Formula & Case & Functional & Remark & Arrhenius activation energy of molecular desorption at 250 °C [eV] & log10 k$_{des}$ (k$_{des}$ in s⁻¹) for desorption of the intact molecule at 150 °C & log10 k$_{des}$ (k$_{des}$ in s⁻¹) for desorption of the intact molecule at 250 °C & log10 k$_{des}$ (k$_{des}$ in s⁻¹) for desorption of the intact molecule at 350 °C \\
\hline
bare Ru(0001) slab & triisobutylaluminium adsorbed on a full inhibitor layer of (dimethylamino)trimethylsilane (bound by SiMe3(NMe2) → SiC5H14N* + ½ H2; 1.9 per nm²), less one molecule per cell,, in-plane cell area 1.57 nm² & transition-state theory on optB88-vdW//r2SCAN+rVV10 & not checked against measurements; with estimated vibrations & 2.36 & -8.6 & -3.2 & 0.4 \\